LDA predicts that perovskite SrTiO₃:Na,Ta (2 Na_Sr + 2 Ta_Ti per 8 f.u.) (single SQS realization, stress-free, space group Cm, pseudocubic a ≤ b ≤ c, single-domain, 0 K, fixed-strain (clamped) response) (remark: the same calculation in r2SCAN+rVV10 missed its lab check; the field probably drives it into or near another form; the cell is polar, so this may be a frozen ferroelectric's response; omits the quantum motion that keeps real SrTiO3 non-polar) has a secant permittivity along c between ±1 MV/cm of 179, a polarization change ΔP from 0 to 1 MV/cm along the stiffer of the ±c directions of 8.04 μC/cm², an electrostatic energy density stored under a c-axis field of 1 MV/cm in the stiffer sense of 3.64 J/cm³, a P(1 MV/cm) − P(0) along c in the softer sense of 23.40 μC/cm² and a Wst at 1 MV/cm (field along the softer of ±c) of 12.10 J/cm³.
GGA-PBEsol predicts that Ruddlesden-Popper Ca5Ti4O13 (stress-free, space group Cmc21, the ideal Ruddlesden-Popper cell's axes a ≤ b, single domain at 0 K and fixed strain) (remark: the same calculation in r2SCAN+rVV10 missed its lab check; the cell is polar, so this may be a frozen ferroelectric's response) has a b-axis relative permittivity between −1 and +1 MV/cm of 149, a field-induced polarization at 1 MV/cm along the b axis, for the stiffer field polarity of 12.70 μC/cm², an energy storage density at 1 MV/cm along b, in the stiffer direction of 4.19 J/cm³, a P_ind along b at 1 MV/cm (softer field polarity) of 13.54 μC/cm² and a charged energy density for a b-axis field of 1 MV/cm with the dielectrically softer polarity of 5.79 J/cm³.
GGA-PBEsol gives CaTiO₃ (perovskite, 8 f.u. cell, 1 Pb in place of Ca) (at zero stress, Pm phase, pseudocubic a ≤ b ≤ c, monodomain, 0 K, strain held fixed) (remark: the same calculation in r2SCAN+rVV10 missed its lab check; the perovskite cell's tilts and polarity may come from its cation order; the cell is polar, so this may be a frozen ferroelectric's response; r2SCAN+rVV10 overestimates undoped CaTiO3's permittivity) an a-axis relative permittivity between −1 and +1 MV/cm of 205, an induced dipole moment per unit volume along a at 1 MV/cm of 18.10 μC/cm² and an ESD at 1 MV/cm along a of 6.66 J/cm³.
r2SCAN+rVV10 with PBEsol's Born charges and ε∞ gives an anatase cell of 16 TiO₂ units with yttrium replacing 1 of the titanium atoms and 1 Li in the interstices (lowest-energy config. found, stress = 0, SG P1, ideal anatase axes, a ≤ b, single domain, const. strain, T = 0 K) (remark: this method missed its lab check; seems to include a switch that may be irreversible; the cell is polar, so this may be a frozen ferroelectric's response) a b-axis relative permittivity between −1 and +1 MV/cm of 93.7, a field-induced polarization at 1 MV/cm along the b axis, for the stiffer field polarity of 5.26 μC/cm², an energy storage density at 1 MV/cm along b, in the stiffer direction of 2.59 J/cm³, a P_ind along b at 1 MV/cm (softer field polarity) of 11.15 μC/cm² and a charged energy density for a b-axis field of 1 MV/cm with the dielectrically softer polarity of 2.75 J/cm³.